Formula, System, Functional, Remark, Result
"m-Hf0.5Zr0.5O2 (-111) slab in vacuum (P21/c, 8 cation layers)", "alternating Hf/Zr atomic layers, clean surfaces", r²SCAN+rVV10, not checked against measurements, "avg. O bond length (O CN = 2, lower-E_vac side) 1.97 Å; mean Bader charge on O atoms coordinated by 2 cations on the lower-vacuum-level face -1.21 e; avg. O bond length (O CN = 3, lower-E_vac side) 2.14 Å; mean Bader charge on O atoms coordinated by 3 cations on the lower-vacuum-level face -1.33 e; avg. O bond length (O CN = 4, lower-E_vac side) 2.19 Å; mean Bader charge on O atoms coordinated by 4 cations on the lower-vacuum-level face -1.36 e"
"substrate-free ZrO2 film with a thickness of 5 cation layers, cut parallel to the (111) plane of the polar Pca21 crystal", "polar axis: c, positive face: 1 × (O → N) per cell, negative face: 1 × (O → F) per cell, cell area: 46 Å²", r²SCAN+rVV10, not checked against measurements, mean M–(μ_2-O) bond distance on the face with positive bound charge 2.05 Å; average net atomic charge (Bader) of oxygen with 2 cation neighbors at the polarization's positive face -1.31 e; mean M–(μ_3-O) bond distance on the face with positive bound charge 2.16 Å; average net atomic charge (Bader) of oxygen with 3 cation neighbors at the polarization's positive face -1.35 e; mean M–(μ_4-O) bond distance on the face with positive bound charge 2.18 Å; average net atomic charge (Bader) of oxygen with 4 cation neighbors at the polarization's positive face -1.36 e